When the (0001) face of GaGeH3CO3 [P-31c] is calculated with r2SCAN+rVV10, the CBM depth below vacuum (semi-local functional) is 1.80 eV and the ionization potential (semilocal DFT) is 6.15 eV.

We ran DFT-r2SCAN on SrNiO2 [C2/c] and found that its bulk modulus B0 is 71 GPa.

We ran DFT-PBEsol on BiMoTaHf [I4/mmm] and found that its D_calc is 12.80 g cm⁻³, its energy relative to competing phases is 92 meV atom⁻¹ and its electronic DOS g(EF) is 0.81 per eV per atom.

We ran r2SCAN+rVV10 on Zn3Te4 [C2/c] and found that its net magnetic moment μ is 0.00 μB/atom.